Bi3SbTe6 in Cm, two-dimensional (2D) nanosheet, 1 layer; r2SCAN+rVV10 (remark: doubtful: it includes the strain energy of another functional's geometry); heat of formation: -0.2 eV atom⁻¹